Computed values

Task: estimate the r2SCAN meta-GGA result for VRhB3 (space group Cmcm).
Answer: Bader volume averaged over V sites 8.2 Å³, Bader volume averaged over Rh sites 12.8 Å³ and Bader volume averaged over B sites 7.3 Å³

Q: What does r2SCAN meta-GGA give for orthorhombic In$_{5}$Sc$_{2}$Zn (space group Amm2, orthorhombic)?
A: The V$_{zz}$(Zn) is -1.68 ×10²¹ V/m², the Zn-site field-gradient asymmetry parameter is 0.78, the Zn NQCC (absolute value) is 4.96 MHz and the highest-frequency Zn NQR line is 1.36 MHz.

Q: What does r2SCAN meta-GGA give for Sr2EuCu2RuO8 (space group P4/mmm)?
A: The net magnetization is 0.0 μB/atom.

Task: estimate the r2SCAN meta-GGA result for monoclinic Ca$_{3}$Cd$_{2}$O$_{5}$ (space group C2/m, monoclinic).
Answer: density of states effective mass for electrons 0.34 m₀, electron effective density of states (Nc) at 300 K 5e+18 cm^-3, energy distance from the lowest conduction band to the next 1.89 eV, effective mass of holes 1.9 m₀, m*$_{DOS}$,h 7.4 m₀ and effective density of states for holes at T = 300 K 5e+20 cm^-3

Task: estimate the r2SCAN meta-GGA result for tetragonal AsO$_{4}$Sm (space group I4$_{1}$/a, tetragonal).
Answer: average Bader charge of Sm 2.32 e, average Bader charge of As 2.87 e and average Bader charge of O -1.30 e

Task: estimate the r2SCAN meta-GGA result for tetragonal AgAuMg$_{2}$ (space group P4/mmm, tetragonal).
Answer: average Bader charge of Mg 1.59 e, average Bader charge of Ag -1.29 e and average Bader charge of Au -1.89 e

Task: estimate the r2SCAN meta-GGA result for tetragonal MnZn$_{2}$ (space group I4$_{1}$/amd, tetragonal).
Answer: average Bader charge of Mn 0.37 e and average Bader charge of Zn -0.19 e

Q: What does r2SCAN meta-GGA give for orthorhombic CuFeZn (space group Pbcm, orthorhombic)?
A: The Fe 3d projected DOS at the Fermi level (states/eV per Fe atom) is 0.65, the Cu 3d projected DOS at the Fermi level (states/eV per Cu atom) is 0.080 and the Zn 3d projected DOS at the Fermi level (states/eV per Zn atom) is 0.010.

Q: What does r²SCAN+rVV10 give for monoclinic Sc$_{2}$Te$_{3}$ (space group C2/c, monoclinic)?
A: The formation enthalpy is -1.4 eV per atom.

Task: estimate the r2SCAN meta-GGA result for MgSnF4 (space group P-1).
Answer: r²SCAN energy gap without spin-orbit interaction 4.05 eV

Task: estimate the r²SCAN+U result for orthorhombic H$_{2}$LiO$_{8}$P$_{2}$V (space group P2$_{1}$2$_{1}$2, orthorhombic).
Answer: electron mass parallel to the c-axis 1.3 m₀

Q: What does HSE06 hybrid DFT give for monoclinic AlBiS$_{2}$ (space group P2/c, monoclinic)?
A: The theoretical bandgap energy is 0.0 eV.

Q: What does r²SCAN+rVV10 give for tetragonal AgCuGaInTe$_{4}$ (space group I$\bar{4}$, tetragonal)?
A: The Bader volume averaged over Ag sites is 25.0 Å³, the Bader volume averaged over Cu sites is 17.1 Å³, the Bader volume averaged over In sites is 24.6 Å³, the Bader volume averaged over Ga sites is 18.2 Å³ and the Bader volume averaged over Te sites is 38.8 Å³.

Q: What does r2SCAN meta-GGA give for tetragonal CMnPtTi$_{2}$ (space group P4/mmm, tetragonal)?
A: The reflectance at 450 nm is 45 %, the reflectance at 550 nm is 50 %, the reflectance at 633 nm is 45 % and the reflectance at 650 nm is 45 %.

Q: What does r2SCAN meta-GGA give for tetragonal In$_{2}$PdY (space group I4mm, tetragonal)?
A: The incompressibility is 90 GPa.

Q: What does r2SCAN meta-GGA give for monoclinic Al$_{8}$Pd$_{2}$Sr (space group C2/m, monoclinic)?
A: The reflectance at 450 nm is 58 %, the reflectance at 550 nm is 56 %, the reflectance at 633 nm is 59 % and the reflectance at 650 nm is 60 %.